DFT results

monoclinic LiYb(CO$_3$)$_2$ [C2/c, #15]
functional: r²SCAN
magnetic moment: 0.00 μB/atom

monoclinic RbAgMnCl$_6$ [C2, #5]
functional: r2SCAN+U+rVV10
magnetic moment: 0.00 μB/atom

tetragonal plutonium oxyfluoride (PuOF) [P4/nmm, #129]
functional: r²SCAN
magnetic moment: 0.00 μB/atom

monoclinic Cr$_2$NiIr$_2$ [C2/m, #12]
functional: r²SCAN
magnetic moment: 0.00 μB/atom

tetragonal MgRuZn$_2$ [P4/mmm, #123]
functional: r²SCAN
magnetic moment: 0.12 μB/atom

monoclinic Sr$_3$BiMnO$_6$ [P2$_1$/c, #14]
functional: r2SCAN+U
magnetic moment: 0.00 μB/atom

Cs2SrUSe4 [P2/m]
functional: r2SCAN+rVV10
magnetic moment: 0.00 μB/atom

triclinic Li$_4$V$_3$(CO$_3$)$_6$ [P$\bar{1}$, #2]
functional: r2SCAN+U
magnetic moment: 0.23 μB/atom

monoclinic PuTaO$_6$ [C2/m, #12]
functional: r2SCAN+U
magnetic moment: 0.00 μB/atom

orthorhombic ZrCuAl [Imma, #74]
functional: r²SCAN
magnetic moment: 0.35 μB/atom

tetragonal Pu$_5$Ir$_3$ [I4/mcm, #140]
functional: r²SCAN
magnetic moment: 0.00 μB/atom

orthorhombic Na$_2$NiRhF$_8$ [Cmmm, #65]
functional: r2SCAN+U
magnetic moment: 0.00 μB/atom

tetragonal LaCeCd$_2$As$_2$O$_2$ [P4mm, #99]
functional: r²SCAN
magnetic moment: 0.12 μB/atom

orthorhombic VNi$_6$Rh [Amm2, #38]
functional: r²SCAN
magnetic moment: 0.29 μB/atom

Am3Si4 [Immm]
functional: r²SCAN
magnetic moment: 1.12 μB/atom

orthorhombic Ca$_3$Fe$_2$Sn$_7$ [Cmmm, #65]
functional: r²SCAN
magnetic moment: 0.00 μB/atom

hexagonal Gd2O2S [P-3m1]
functional: r²SCAN
magnetic moment: 0.00 μB/atom

ScNiRhAu [Pmmm]
functional: r²SCAN
magnetic moment: 0.14 μB/atom

Tutton salt Tl$_2$Mn(SO$_4$)$_2$·6H$_2$O
functional: r2SCAN+U+rVV10
magnetic moment: 0.16 μB/atom

BaNiRh2 [R3m]
functional: r²SCAN
magnetic moment: 0.00 μB/atom

monoclinic KMnAmWO$_6$ [P2$_1$, #4]
functional: r2SCAN+U
magnetic moment: 0.00 μB/atom

trigonal CsCrGe$_2$Cl$_8$ [P$\bar{3}$, #147]
functional: r2SCAN+U+rVV10
magnetic moment: 0.25 μB/atom

Ca3Ni4As4 [Pmmm]
functional: r²SCAN
magnetic moment: 0.00 μB/atom

triclinic Ba$_2$PuPoO$_6$ [P$\bar{1}$, #2]
functional: r2SCAN+U
magnetic moment: 0.40 μB/atom